DFT results

Compound  Symmetry  Method  Remark  Excess enthalpy over a mechanical mixture of Cm Hg₃S₂Se and Cm Zn₃S₂Se [meV per atom]
Zn3Hg3S4Se2  P1  LDA  doubtful: it includes the strain energy of another functional's geometry  18.43